First-principles data

We ran r²SCAN+rVV10 on the ligand transfer F* + AlCl2(CH3) → Cl* + AlFCl(CH3), which hands Cl to a top Sn atom (originally bonded to 6 F) on (001) SnF4 surface (surface unit cell of 1.65 nm²) and found that its Cl-Sn distance of the newly formed bond in the product is 2.27 Å.